TaNbAsP (space group Imm2), +2% uniaxial strain along [100] by DFT-PBE => longest distance from Ta to its first shell of neighbours 2.626 Å, mean transverse strain -0.611 %
TaNbN2 (space group C2/m), at 3 GPa by DFT-r2SCAN => longest distance from Ta to its first shell of neighbours 2.244 Å, change in volume -0.933 %